ZnInGaO4 [R3m, #160], yttrium incorporated on the zinc sublattice, ordered host, 1×10²⁰ defects per cm³ in charge state +1, excluding free-carrier scattering; HSE06 (partly with r²SCAN force constants) + T-matrix and Boltzmann transport (remark: the same calculation in r2SCAN missed its lab check on dopants that give free carriers; the defect's scattering is probably a little low; the real, disordered material conducts heat much less well); average phonon-defect scattering rate at 0.5 THz 0.031 ns⁻¹; average phonon-defect scattering rate at 1 THz 0.45 ns⁻¹; average phonon-defect scattering rate at 1.5 THz 3.4 ns⁻¹; average phonon-defect scattering rate at 2 THz 12 ns⁻¹; average phonon-defect scattering rate at 3 THz 56 ns⁻¹; average phonon-defect scattering rate at 4 THz 24 ns⁻¹
B2H6/α-cristobalite SiO2(101), surface groups: 2.4 OSiMe3 nm⁻² + 2.4 OH nm⁻², not dissociated, surface concentration 0.61E14 cm-2; r²SCAN+rVV10 (remark: one of several forms of this termination); deformation energy of the surface 0.02 eV; adsorbate preparation energy 0.00 eV; interaction energy between the deformed adsorbate and the deformed surface -0.34 eV; Ec^nl contribution to E_ads -0.23 eV
cyclo[C(C(CH2)(CH3))CHCHC(CH3)(O)CHCH](ads) → cyclo[C(C(CH)(CH3))CHCHC(CH3)(O)CHCH](ads) + H(ads) on Ru(10-11); rev-vdW-DF2 (remark: not checked against measurements); reaction energy with each species adsorbed separately -0.11 eV
the reaction CH2CHC(O)CCHC* → CHCHC(O)CCHC* + H* on Mo(110); harmonic transition-state theory on rev-vdW-DF2 (remark: this method missed its lab check on barriers); log₁₀ of the forward rate constant kf (s⁻¹) at 200 °C 8.9; log₁₀ of the forward rate constant kf (s⁻¹) at 300 °C 9.7; log₁₀ of the forward rate constant kf (s⁻¹) at 400 °C 10.2; log10 of the reverse rate coefficient in s⁻¹ per surface site at 300 °C, for unit coverages of the reacting species 3.9
amorphous HfO2 with 6.7 OH per 100 Å² of surface, reaction O-[C3H9Si]* + Hf(MeCp)2Me(OMe) → O-Hf(MeCp)2(OMe)* + [C3H9Si]Me (Hf(MeCp)2Me(OMe) = methoxo(methyl)bis(methylcyclopentadienyl)hafnium) at a full inhibitor layer of (dimethylamino)trimethylsilane (bound by SiMe3(NMe2) + H* → SiC3H9* + C2H7N; 2.5 per nm²), less one molecule per cell,, 1.19 nm² surface unit cell, gas-phase pressure of 10 Pa; transition-state theory on r²SCAN+rVV10 (remark: not checked against measurements; an unconfirmed saddle; one patch of a glass that a learned potential made; with estimated vibrations); common logarithm of the net per-site reaction rate in s⁻¹ at 150 °C, competition from other reactions ignored -28.8; common logarithm of the net per-site reaction rate in s⁻¹ at 250 °C, competition from other reactions ignored -24.3; common logarithm of the net per-site reaction rate in s⁻¹ at 350 °C, competition from other reactions ignored -21.3